Computed values

| crystal | system | theory | remark | result |
|---|---|---|---|---|
| fragmentation of surface-bound Ni(cyclo[CCHCHCHCH]) into Ni and cyclo[CCHCHCHCH] adsorbates on aluminum-terminated Ni₂Al₃(101̄1) | - | rev-vdW-DF2 | this method puts whole depositions too far uphill | reaction energy with each species adsorbed separately 0.49 eV |
| Cl-transfer step from adsorbed AlCl₃ to the Rh(100) surface, AlCl₃* → AlCl₂* + Cl* | - | RPBE//rev-vdW-DF2 | this method puts whole depositions too far uphill | reaction energy with each species adsorbed separately -0.35 eV |
| the reaction Ni(CH2CHCH2)(Cp)* → Ni(cyclo[CCHCHCHCH])(CH2CHCH2)* + H* on Al-terminated NiAl(100) | - | rev-vdW-DF2 | this method puts whole depositions too far uphill; an adsorbate's ring lies on the surface, and has nearly left its metal | reaction energy with each species adsorbed separately -0.53 eV |
| O₂* dissociation to 2 O* on CH₃/Ru(0001) at a coverage of 5.9 CH₃/nm² | surface cell area 1.02 nm² | optB88-vdW//rev-vdW-DF2 | not checked against measurements; an adsorbed state may be short-lived | reaction energy with each species adsorbed separately -3.37 eV |
| reaction Al(CH3CH(CH2)CH3)3F* + ZrF3* → Al(CH3CH(CH2)CH3)2F* + Zr(CH3CH(CH2)CH3)F3* on Al-terminated D023-ZrAl3(110) | - | rev-vdW-DF2 | this method puts whole depositions too far uphill | reaction energy with each species adsorbed separately -0.84 eV |
| InGaZnO₄ in non-crystalline form | reaction Ga-O + HCl → Ga-Cl + H-O of one molecule with one Ga-O bond, one site chosen for a low-lying TS, bond length 1.87 Å, attacked Ga neighbors: 5 O, leaving O neighbors: 2 Ga + 1 Zn, angles to the bond: 115°, 123° | r2SCAN+rVV10 | this method missed its lab check on reaction energies; a learned potential made the glass; other bonds change too; the search is unsure in glasses with a metal; the molecule falls apart with no barrier; the attacked bond doesn't fully break; includes a lasting rearrangement of the glass | energy of the product minus that of the free molecule plus the empty glass -0.53 eV |
| reaction Si(CH3)2(OC(CF3)(CHC(CF3)(O)))* → hfac* + Si(CH3)2* on Cu(111) | hfac: hexafluoroacetylacetonate | rev-vdW-DF2 | not checked against measurements | reaction energy with each species adsorbed separately 0.61 eV |
| α-cristobalite SiO2(101) with 4.9 single silanols per nm² | reaction O-W(NtBu)2(NMe2)* + NH2 → O-W(NtBu)2(NMeCH2)* + NH3 (hydrogen abstraction by a radical; following O-H* + W(NtBu)2(NMe2)2 → O-W(NtBu)2(NMe2)* + HNMe2; the grafted W is bonded to one O of the surface), 1.63 nm² cell | rev-vdW-DF2//r2SCAN+rVV10 | not checked against measurements | E_rxn (non-interacting reactants to non-interacting products) -0.95 eV; reaction energy from isolated reactants to adsorbed products (before desorption) -1.09 eV; volatile by-product desorption energy 0.15 eV |
| formation of atomic silicon and hexafluoroacetylacetonate from SiOC(CF₃)(CHC(CF₃)(O)) on Ir(100) (all species adsorbed) | hfac: hexafluoroacetylacetonate | RPBE//rev-vdW-DF2 | not checked against measurements | reaction energy with each species adsorbed separately -0.25 eV |
| bare Ge(100), with buckled dimers (p(2×2)) | reaction InMe2* → InMe* + Me* (further dissociation; following InMe3 → InMe2* + Me*; the grafted In is bonded to two Ge of the surface), 1.28 nm² cell | rev-vdW-DF2//r2SCAN+rVV10 | not checked against measurements | reaction energy -0.64 eV; ΔEr to the product at the lowest-energy site found -0.91 eV |